Computed values

crystal & space group & case & measured & method & remark & computed E$_g$ [eV] \\
\hline
Pb$_3$SnSe$_2$Te$_2$(010) & Cm & d$_{slab}$ = 4.4 Å & - & HSE & - & 1.71 \\
NaNpCO$_5$(100) & Pmn2$_1$ & d$_{slab}$ = 9.7 Å & - & GGA-PBEsol & doubtful: the gap is so narrow that the bands may be crossed or inverted & 0.03 \\
TiGa2F8 & C2/m & (010) surface, 3.4 Å film & - & HSE & - & 3.76 \\
La$_2$CuZnSi$_2$(11-20) & P-6m2 & d$_{slab}$ = 6.2 Å & - & AM05 & - & 0.00 \\
KHg2AlS4 & I222 & (001) surface, 12.7 Å film & - & HSEsol+SOC & - & 2.90 \\
Sr$_2$CN$_2$F$_2$ & P-3m1 & - & - & GGA-PBEsol & - & 3.77 \\
W$_2$Si$_3$C$_5$ & Imm2 & - & - & LDA & - & 0.00 \\
scandium nickel borocarbide (ScNi$_2$B$_2$C) & I4/mmm & - & band gap 0 eV (a metal, no gap) & r2SCAN+rVV10 & - & 0.00 \\
Ca$_2$Au$_2$PSb(11-20) & P3m1 & d$_{slab}$ = 8.9 Å & - & HSE12s & - & 1.17 \\
In2F3 & C2/m & (110) surface, 8.2 Å film & - & rVV10 & - & 1.65 \\
Au$_6$Ag$_2$Ge(010) & Cmmm & d$_{slab}$ = 21.1 Å & - & HISS & - & 0.00 \\
In2Ga2TeS3 & Fmm2 & - & - & MS1 & - & 0.00 \\
PtCu$_3$ & I4/mmm & - & PtCu3 (disordered fcc (A1), Fm-3m): band gap 0 eV (metallic, no gap) & rev-vdW-DF2 & - & 0.00 \\
BaZnSn(11-20) & P6$_3$/mmc & d$_{slab}$ = 4.6 Å & - & HSE & - & 0.77 \\
TiNb(110) & Pm-3m & d$_{slab}$ = 13.7 Å & - & LDA & - & 0.00 \\
Ti$_2$Sn$_3$S$_4$Se$_6$ & Cm & 2D sheet, 2 monolayers & - & HISS & - & 1.25 \\